The reaction O-H* + SiH3(NiPr2) → O-SiH3* + HNiPr2 (first ligand exchange) on TiN(111), with a full layer of O in the places of the next N, and H on one O in three (0.93 nm² cell) was studied in transition-state theory on r²SCAN+rVV10 (remark: this method missed its lab check on barriers), where its log10 of the rate constant of crossing the barrier in s⁻¹ (from the adsorbed state, 100 °C) equals 6.5, its log10 of the rate constant of crossing the barrier in s⁻¹ (from the adsorbed state, 200 °C) equals 7.8, its log10 of the rate constant of crossing the barrier in s⁻¹ (from the adsorbed state, 300 °C) equals 8.6 and its log10 of the rate constant of crossing the barrier in s⁻¹ (from the adsorbed state, 400 °C) equals 9.2.
The ligand transfer F* + Hacac → acac* + HF, which hands acac to a top Hf atom (originally bonded to 6 F) on HfF₄ (1̄11) surface (in-plane supercell area: 1.78 nm2) was studied in transition-state theory on HSE06-D3(BJ)//r²SCAN+rVV10 (remark: r2SCAN+rVV10 missed its lab check on barriers), where its log10 of the rate constant of crossing the barrier in s⁻¹ (from the adsorbed state, 150 °C) equals 2.2, its log10 of the rate constant of crossing the barrier in s⁻¹ (from the adsorbed state, 250 °C) equals 4.2 and its log10 of the rate constant of crossing the barrier in s⁻¹ (from the adsorbed state, 350 °C) equals 5.5.